First-principles data

PbMo(BO3)2 [R-3] by r²SCAN+U => electron density of states mass 3.0 m_e, effective density of conduction states at 300 K 1.3e+20 per cm³, distance to the next conduction band of its spin 3.11 eV, distance to the conduction bottom of the other spin 1.19 eV, hole mass 1.8 m_e, hole density of states mass 4.3 m_e
Ca4CuP3 [P63/mmc] by r2SCAN meta-GGA => electron density of states mass 5.0 m_e, effective density of conduction states at 300 K 2.8e+20 per cm³, distance to the next conduction band 0.00 eV, hole mass 0.48 m_e, hole density of states mass 1.5 m_e, effective density of valence states at 300 K 4.5e+19 per cm³
Ni3Mn2Ti(PO4)6 [P1] by r²SCAN+U => electron density of states mass 12 m_e, effective density of conduction states at 300 K 1.1e+21 per cm³, distance to the next conduction band of its spin 0.26 eV, hole mass 38 m_e, hole density of states mass 12 m_e, effective density of valence states at 300 K 1.1e+21 per cm³
NH4VO2(SO4)·3H2O [P2_1, monoclinic] by r²SCAN+rVV10 => electron density of states mass 8.9 m_e, effective density of conduction states at 300 K 6.6e+20 per cm³, distance to the next conduction band 0.00 eV, hole mass 47 m_e, hole density of states mass 24 m_e, effective density of valence states at 300 K 3e+21 per cm³
V2O5 [Fdd2, orthorhombic] by r2SCAN meta-GGA => electron density of states mass 5.2 m_e, effective density of conduction states at 300 K 3e+20 per cm³, distance to the next conduction band 0.23 eV, hole mass 11 m_e, hole density of states mass 11 m_e, effective density of valence states at 300 K 9e+20 per cm³
CoCu3K2F12 [P-1, triclinic] by r²SCAN+U => electron density of states mass 5.5 m_e, effective density of conduction states at 300 K 3.3e+20 per cm³, distance to the next conduction band of its spin 0.14 eV, distance to the conduction bottom of the other spin 0.74 eV, hole mass 1.1 m_e, hole density of states mass 2.6 m_e
SnF3 [Fm-3m] by r2SCAN meta-GGA => electron density of states mass 1.3 m_e, effective density of conduction states at 300 K 3.8e+19 per cm³, distance to the next conduction band 2.88 eV, hole mass 1.3 m_e, hole density of states mass 7.7 m_e, effective density of valence states at 300 K 5.4e+20 per cm³
CdPbTeO6 [P-31c, trigonal] by r2SCAN meta-GGA => electron density of states mass 0.23 m_e, effective density of conduction states at 300 K 2.8e+18 per cm³, distance to the next conduction band 1.61 eV, hole mass 4.6 m_e, hole density of states mass 9.8 m_e, effective density of valence states at 300 K 7.8e+20 per cm³
PaLiSb2S6 [R3, rhombohedral] by r²SCAN+rVV10 => electron density of states mass 22 m_e, effective density of conduction states at 300 K 2.6e+21 per cm³, distance to the next conduction band 0.00 eV, hole mass 1.6 m_e, hole density of states mass 1.6 m_e, effective density of valence states at 300 K 4.9e+19 per cm³
MoNaK2F6 [Fm-3m, cubic] by r²SCAN+U => electron density of states mass 0.35 m_e, effective density of conduction states at 300 K 5.2e+18 per cm³, distance to the next conduction band of its spin 1.24 eV, distance to the conduction bottom of the other spin 0.24 eV, hole mass 10 m_e, hole density of states mass 18 m_e
YbBaSi4N7 [P6_3mc, hexagonal] by r2SCAN meta-GGA => electron density of states mass 5.6 m_e, effective density of conduction states at 300 K 3.3e+20 per cm³, distance to the next conduction band of its spin 0.00 eV, distance to the conduction bottom of the other spin 3.12 eV, hole mass 2.1 m_e, hole density of states mass 4.4 m_e
gruzdevite (Hg3Cu6Sb4S12) by r2SCAN meta-GGA => electron density of states mass 0.12 m_e, effective density of conduction states at 300 K 1e+18 per cm³, distance to the next conduction band 0.80 eV, hole mass 0.80 m_e, hole density of states mass 1.7 m_e, effective density of valence states at 300 K 5.5e+19 per cm³
Ta2Eu4Na2K2O13 [C2/c, monoclinic] by r2SCAN meta-GGA => electron density of states mass 14 m_e, effective density of conduction states at 300 K 1.3e+21 per cm³, distance to the next conduction band of its spin 0.00 eV, distance to the conduction bottom of the other spin 3.49 eV, hole mass 35 m_e, hole density of states mass 10 m_e
TiCs3F6 [Immm, orthorhombic] by r²SCAN+U => electron density of states mass 4.4 m_e, effective density of conduction states at 300 K 2.4e+20 per cm³, distance to the next conduction band of its spin 0.01 eV, distance to the conduction bottom of the other spin 0.57 eV, hole density of states mass 15 m_e, effective density of valence states at 300 K 1.5e+21 per cm³
C10H10N12O2Zn [P21/c] by r²SCAN+rVV10 => electron density of states mass 4.7 m_e, effective density of conduction states at 300 K 2.5e+20 per cm³, distance to the next conduction band 0.00 eV, hole mass 3.3 m_e, hole density of states mass 6.7 m_e, effective density of valence states at 300 K 4.4e+20 per cm³
Ra2PoF2 [I4/mmm, tetragonal] by r²SCAN+rVV10 => electron density of states mass 0.20 m_e, effective density of conduction states at 300 K 2.3e+18 per cm³, distance to the next conduction band 0.98 eV, hole mass 0.76 m_e, hole density of states mass 7.5 m_e, effective density of valence states at 300 K 5.1e+20 per cm³